formula, symmetry, system, method, result
rhombohedral Bi2RuAlO6, R-3, -, DFT (LDA), total magnetic moment per atom 0.10 μB per atom
rhombohedral Ga2AlB2As5, R3m, "R3m-type order, 30% pairs of dissimilar atoms", DFT-r2SCAN, V/N 19.1 Å^3/atom